GaAl2N3 in Cm, +1% uniaxial strain along [100] | GGA-PBE | volume per atom: 11 Å³ per atom
Pd3Cu3Sb2 in R-3m, No. 166, at 4 GPa | GGA-PBE | calculated Eg: 0.0 eV